## α-cristobalite SiO2(101) with 4.9 Si-CH3 per nm², etch step (*O)3Si(CH3) + HF(g) → (*O)3SiF + CH4(g) (HF replacing CH3), 1.63 nm² supercell
rev-vdW-DF2//r2SCAN+rVV10 results
remark: r2SCAN+rVV10 missed its lab check on barriers
reaction barrier with respect to the adsorbed reactant: 1.93 eV
transition-state energy relative to the separated reactants: 1.50 eV
reverse barrier from the adsorbed products: 3.11 eV

## Si(100)-(2×1), with one H on each dimer atom, etch step (*Si)2(*SiH)SiH + H2O(g) → (*Si)(*SiH)SiH(OH) + *SiH (H2O breaking the Si-Si back bond), 1.18 nm² cell
RPBE//r2SCAN+rVV10 results
remark: r2SCAN+rVV10 missed its lab check on barriers
reaction barrier with respect to the adsorbed reactant: 1.60 eV
transition-state energy relative to the separated reactants: 1.71 eV
transition-state energy relative to the final state, ETS − EFS: 1.31 eV
overall barrier (largest rise from any state to a later one): 1.71 eV